First-principles data

When La2Pt3AuGa4 in P-4m2 is calculated with r2SCAN, the absorption cross section per particle volume (C_abs/V) for a small sphere immersed in water, 400 to 700 nm is 25 μm²/μm³ and the absorption cross section per particle volume (C_abs/V) for a small sphere immersed in water, 700 to 1350 nm is 5.2 μm²/μm³.
When Tl8HgO4 in C2/m is calculated with r2SCAN+rVV10, the absorption cross section per particle volume (C_abs/V) for a small sphere immersed in water, 400 to 700 nm is 13 μm²/μm³ and the absorption cross section per particle volume (C_abs/V) for a small sphere immersed in water, 700 to 1350 nm is 3.8 μm²/μm³.
When SrPd2AsP in I4/mmm is calculated with r2SCAN, the absorption cross section per particle volume (C_abs/V) for a small sphere immersed in water, 400 to 700 nm is 25 μm²/μm³ and the absorption cross section per particle volume (C_abs/V) for a small sphere immersed in water, 700 to 1350 nm is 8.1 μm²/μm³.
When Yb3Co2H12 in P-3m1 is calculated with r2SCAN, the absorption cross section per particle volume (C_abs/V) for a small sphere immersed in water, 400 to 700 nm is 4.6 μm²/μm³ and the absorption cross section per particle volume (C_abs/V) for a small sphere immersed in water, 700 to 1350 nm is 12 μm²/μm³.
When Zr3As2P in Immm is calculated with r2SCAN, the absorption cross section per particle volume (C_abs/V) for a small sphere immersed in water, 400 to 700 nm is 17 μm²/μm³ and the absorption cross section per particle volume (C_abs/V) for a small sphere immersed in water, 700 to 1350 nm is 8.5 μm²/μm³.
When Sc5Ir2 in C2/c is calculated with r2SCAN, the absorption cross section per particle volume (C_abs/V) for a small sphere immersed in water, 400 to 700 nm is 16 μm²/μm³ and the absorption cross section per particle volume (C_abs/V) for a small sphere immersed in water, 700 to 1350 nm is 6.6 μm²/μm³.
We ran r2SCAN on YNi2GeP in I4mm and found that its absorption cross section per particle volume (C_abs/V) for a small sphere immersed in water, 400 to 700 nm is 17 μm²/μm³ and its absorption cross section per particle volume (C_abs/V) for a small sphere immersed in water, 700 to 1350 nm is 7.9 μm²/μm³.
We ran r2SCAN on LaNiC2 in Cc and found that its absorption cross section per particle volume (C_abs/V) for a small sphere immersed in water, 400 to 700 nm is 15 μm²/μm³ and its absorption cross section per particle volume (C_abs/V) for a small sphere immersed in water, 700 to 1350 nm is 7.3 μm²/μm³.
When Pd4Cu3Ag2 in C2/m is calculated with r2SCAN, the absorption cross section per particle volume (C_abs/V) for a small sphere immersed in water, 400 to 700 nm is 21 μm²/μm³ and the absorption cross section per particle volume (C_abs/V) for a small sphere immersed in water, 700 to 1350 nm is 4.8 μm²/μm³.
We ran r2SCAN+rVV10 on Y5InSe4 in I4/m and found that its absorption cross section per particle volume (C_abs/V) for a small sphere immersed in water, 400 to 700 nm is 24 μm²/μm³ and its absorption cross section per particle volume (C_abs/V) for a small sphere immersed in water, 700 to 1350 nm is 10 μm²/μm³.
When CaPd4Ga8 in I4/mmm is calculated with r2SCAN, the absorption cross section per particle volume (C_abs/V) for a small sphere immersed in water, 400 to 700 nm is 15 μm²/μm³ and the absorption cross section per particle volume (C_abs/V) for a small sphere immersed in water, 700 to 1350 nm is 4.2 μm²/μm³.
We ran r2SCAN on TiPd12Sb3 in P4/mmm and found that its absorption cross section per particle volume (C_abs/V) for a small sphere immersed in water, 400 to 700 nm is 13 μm²/μm³ and its absorption cross section per particle volume (C_abs/V) for a small sphere immersed in water, 700 to 1350 nm is 3.9 μm²/μm³.
When ScPd5B in P4/mmm is calculated with r2SCAN, the absorption cross section per particle volume (C_abs/V) for a small sphere immersed in water, 400 to 700 nm is 9.7 μm²/μm³ and the absorption cross section per particle volume (C_abs/V) for a small sphere immersed in water, 700 to 1350 nm is 4.9 μm²/μm³.
When Ta2PdS6 in C2/m is calculated with r2SCAN+rVV10, the absorption cross section per particle volume (C_abs/V) for a small sphere immersed in water, 400 to 700 nm is 7.3 μm²/μm³ and the absorption cross section per particle volume (C_abs/V) for a small sphere immersed in water, 700 to 1350 nm is 3.9 μm²/μm³.
We ran r2SCAN on Mn4ZnAlC2 in P-6m2 and found that its absorption cross section per particle volume (C_abs/V) for a small sphere immersed in water, 400 to 700 nm is 14 μm²/μm³ and its absorption cross section per particle volume (C_abs/V) for a small sphere immersed in water, 700 to 1350 nm is 5.3 μm²/μm³.
When Mg4Pd2CuAu in R-3m is calculated with r2SCAN, the absorption cross section per particle volume (C_abs/V) for a small sphere immersed in water, 400 to 700 nm is 25 μm²/μm³ and the absorption cross section per particle volume (C_abs/V) for a small sphere immersed in water, 700 to 1350 nm is 1.4 μm²/μm³.